We ran DFT (r2SCAN) on cubic Cu2Te and found that its density is 7.39 g/cm³ and its cohesive energy is 3.26 eV/atom. Experimentally, Cu2Te (hexagonal, P6/mmm) has a density of 7.34 g/cm³. Experimentally, Cu2Te (phase not stated) has a cohesive energy of 3.18 eV per atom (heats of formation). We ran DFT (r2SCAN) on Th3P4-type Th3Sb4 and found that its density is 9.26 g/cm³, its energy above competing phases is -88 meV/atom and its cohesive energy is 5.09 eV/atom. We ran r2SCAN+U+rVV10 on hexagonal NaTi2Cl9 (#176) and found that its density is 2.44 g/cm³ and its energy above competing phases is 10 meV/atom. When orthorhombic PbPt2O6 (#60) is calculated with DFT (r2SCAN), the density is 10.92 g/cm³, the energy above competing phases is 108 meV/atom and the cohesive energy is 4.15 eV/atom.